First-principles data

We ran r2SCAN on La₂Zn₃InAl₄ (P4̄m2, no. 115) and found that its bulk elastic modulus is 75 GPa. We ran r2SCAN+U on monoclinic bismuth iron molybdate and found that its bulk elastic modulus is 82 GPa. When RbK₃Na₂As₂ (P3m1, no. 156) is calculated with r2SCAN+rVV10, the bulk elastic modulus is 18 GPa. We ran r2SCAN on LaNiIn₄ (Cmcm, no. 63) and found that its bulk elastic modulus is 72 GPa. We ran r2SCAN on Sr₂ScPd₄Ga₃ (P4̄m2, no. 115) and found that its bulk elastic modulus is 80 GPa. When C₁₃H₁₂Cl₂N₄OPb (P1̄, no. 2) is calculated with r2SCAN+rVV10, the bulk elastic modulus is 20 GPa. We ran r2SCAN on TlIn₃S₅ (C2/m, no. 12) and found that its bulk elastic modulus is 38 GPa. We ran r2SCAN on TaCuSi2 (P4/nmm) and found that its bulk elastic modulus is 181 GPa.